{"compound": "Ge7C", "space_group": "Amm2", "method": "GFN1-xTB (tight binding)", "volume per atom [Å³ per atom]": 21.5}
{"compound": "fully lithiated graphite (LiC6)", "system": "under biaxial strain of +3% in the (0001) plane", "method": "PBEsol", "volume per atom [Å³ per atom]": 8.9}
{"compound": "monoclinic ordered Ga0.2Al0.8As", "space_group": "#8", "system": "ε_[001] = -2%, uniaxial", "method": "r2SCAN", "volume per atom [Å³ per atom]": 22.6}
{"compound": "tetragonal TeSe3", "space_group": "#123", "system": "ε_[001] = +0.8%, uniaxial", "method": "PET-OMAD-S (machine-learned potential)", "volume per atom [Å³ per atom]": 24.1}